- GaAl4As5 [I-4m2]: MACE-MPA-0 (machine-learned potential) ΔE_f -0.46 eV/atom
- RhSiS [P2_1/c, monoclinic]: PBEsol ΔE_f -0.67 eV/atom
- Hf3CoNi2Si3 [P3m1, trigonal]: MACE-MPA-0 (machine-learned potential) ΔE_f -0.44 eV/atom
- LuAg4 [I4/m, tetragonal]: PBEsol ΔE_f -0.24 eV/atom
- IrPd3Ge4 [Pm]: SOGGA11 (remark: doubtful: it includes the strain energy of another functional's geometry) ΔE_f -0.53 eV/atom
- La2GeBr2 [R-3m, rhombohedral]: PET-OMAD-S+D3(BJ) (machine-learned potential) ΔE_f -1.52 eV/atom
- MoPdSe4 [P2_1/c, monoclinic]: optB88-vdW (remark: doubtful: it includes the strain energy of another functional's geometry) ΔE_f -0.28 eV/atom
- NpS2 [P4/nmm, tetragonal]: PBEsol ΔE_f -1.19 eV/atom
- MgMnBr6 [P312, trigonal]: PBEsol ΔE_f -0.95 eV/atom
- NdAuIn3 [I4mm, tetragonal]: PBEsol ΔE_f -0.46 eV/atom
- Na2Li4UO6 [P-3m1, trigonal]: GAM ΔE_f -1.87 eV/atom
- SrPtO3 [P6322]: MACE-MPA-0 (machine-learned potential) ΔE_f -1.68 eV/atom